DFT results

[rev-vdW-DF2//r2SCAN+rVV10] α-cristobalite SiO2(101) with 4.9 F per nm², etch step (*O)SiF3 + CF3(g) → *O• + SiF3(CF3)(g) (CF3• breaking the last Si-O back bond, from the Si side; once the site has reacted with 2 HF), 1.63 nm² cell (remark: r2SCAN+rVV10 missed its lab check on barriers; a lower path may exist; semilocal DFT tends to lower or remove radicals' barriers): activation energy from the adsorbed state = 2.17 eV, ΔE‡ measured from the separated reactants = 2.06 eV, E_a,rev (from adsorbed products) = 0.07 eV, largest forward energy span between any two states of the reaction profile, including desorption = 2.46 eV
[HSE06-D3(BJ)//r2SCAN+rVV10 with a ωB97M-V cluster correction] Si(110), with one H on each top Si atom, etch step (*Si)(*SiH)2SiI + HI(g) → (*SiH)2SiI2 + *SiH (HI breaking the Si-Si back bond), 1.25 nm² cell (remark: r2SCAN+rVV10 missed its lab check on barriers): activation energy from the adsorbed state = 2.86 eV, ΔE‡ measured from the separated reactants = 2.64 eV, reverse barrier height = 3.03 eV, ΔE‡_overall (maximum of E_j − E_i with state j after state i) = 2.86 eV
[HSE06-D3(BJ)//r2SCAN+rVV10] β-phase Si3N4 (10-10) surface functionalized with NH2 at 4.5 groups/nm² and NH at 4.5 groups/nm², etch step (*N)SiF3 + HF(g) → *NH + SiF4(g) (HF breaking the last Si-N back bond; once the site has reacted with 2 HF; the site also has a dative bond to *NH2), 1.32 nm² cell (remark: r2SCAN+rVV10 missed its lab check on barriers): activation energy from the adsorbed state = 1.21 eV, ΔE‡ measured from the separated reactants = 0.45 eV, E_a,rev (from adsorbed products) = 1.75 eV
[RPBE//r2SCAN+rVV10] bare GaAs(001)-c(4×4)α, reaction PH2C(CH3)3(g) → PHC(CH3)3* + H* (dissociative adsorption; PHC(CH3)3 goes to the Ga atom and H to the As atom) at the two atoms of one dimer (bare Ga and bare As), the dimer is the middle one of its block, 1.28 nm² cell (remark: r2SCAN+rVV10 missed its lab check on barriers): activation energy from the adsorbed state = 1.30 eV, apparent barrier referenced to separated reactants = 0.98 eV, activation energy of the reverse reaction = 0.70 eV